Simulation summary

formula, theory, density ρ [g/cm^3], atomisation energy per atom [eV per atom], experiment
orthorhombic sodium fluoroborate, r2SCAN, 2.42, 4.97, density = 2.47 g/cm³ (orthorhombic)